{"formula": "clean Si(001)-2×1, strained by +3.0% in its plane", "case": "neutral In atom on Si's site, 2.51 nm² cell", "xc": "rev-vdW-DF2//r²SCAN+rVV10", "remark": "r2SCAN+rVV10 missed its lab check; a bare dimer is flat rather than buckled in some state; a structure isn't fully relaxed; on this stretched face a flat dimer may be lower; the reference has a trapped carrier, so it depends on that one's depth", "segregation energy from the ninth atomic layer to the top atomic layer (negative if favourable) [eV]": -1.59, "segregation energy from the ninth atomic layer to the third atomic layer (between the dimer rows) (negative if favourable) [eV]": -0.66, "segregation energy from the ninth atomic layer to the fourth atomic layer (between the dimer rows) (negative if favourable) [eV]": -0.41, "segregation energy from the ninth atomic layer to the sixth atomic layer (negative if favourable) [eV]": -0.11}
{"formula": "clean Ge(001)-(2×1) under −3.0% biaxial strain", "case": "neutral Te atom on Ge's site, surface supercell of 1.20 nm²", "xc": "rev-vdW-DF2//r²SCAN+rVV10", "remark": "r2SCAN+rVV10 missed its lab check; includes a rearrangement of the surface; may include the trapping of the dopant's carrier", "segregation energy from the ninth atomic layer to the top atomic layer (negative if favourable) [eV]": -3.07, "segregation energy from the ninth atomic layer to the fourth atomic layer (under a dimer row) (negative if favourable) [eV]": -1.20}
{"formula": "strained Si(001)-2x1:H (−1.5% in-plane, negative for compression)", "case": "neutral Te atom on Si's site, surface supercell of 2.29 nm²", "xc": "r²SCAN+rVV10", "remark": "this method missed its lab check", "segregation energy from the ninth atomic layer to the top atomic layer (negative if favourable) [eV]": -0.87, "segregation energy from the ninth atomic layer to the second atomic layer (negative if favourable) [eV]": -0.34, "segregation energy from the ninth atomic layer to the third atomic layer (between the dimer rows) (negative if favourable) [eV]": 0.05, "segregation energy from the ninth atomic layer to the fourth atomic layer (between the dimer rows) (negative if favourable) [eV]": -0.06, "segregation energy from the ninth atomic layer to the fourth atomic layer (under a dimer row) (negative if favourable) [eV]": 0.22, "segregation energy from the ninth atomic layer to the sixth atomic layer (negative if favourable) [eV]": 0.02}
{"formula": "clean diamond(001)-2×1", "case": "neutral S atom on C's site, surface supercell of 1.01 nm²", "xc": "RPBE//r²SCAN+rVV10", "remark": "r2SCAN+rVV10 missed its lab check; a carrier lies partly on the slab's underside; its electronic state is in doubt; the reference's carrier lies at the surface, so it depends on that one's depth", "segregation energy from the ninth atomic layer to the top atomic layer (negative if favourable) [eV]": -9.88, "segregation energy from the ninth atomic layer to the third atomic layer (between the dimer rows) (negative if favourable) [eV]": -3.62, "segregation energy from the ninth atomic layer to the third atomic layer (under a dimer row) (negative if favourable) [eV]": -3.58, "segregation energy from the ninth atomic layer to the fourth atomic layer (between the dimer rows) (negative if favourable) [eV]": -2.69, "segregation energy from the ninth atomic layer to the fourth atomic layer (under a dimer row) (negative if favourable) [eV]": -1.67, "segregation energy from the ninth atomic layer to the sixth atomic layer (negative if favourable) [eV]": -0.74}